Computed values

With r2SCAN+rVV10, we obtain for EuLu2Po4 [P2/m] a Eu 5d orbital occupancy per atom of 1.4, a centre of gravity of the occupied Eu 5d states with respect to the Fermi energy of -4.12 eV, a Eu 4f orbital occupancy per atom of 7.0, a centre of gravity of the occupied Eu 4f states with respect to the Fermi energy of -0.22 eV, a Lu 5d orbital occupancy per atom of 1.9 and a centre of gravity of the occupied Lu 5d states with respect to the Fermi energy of -3.41 eV.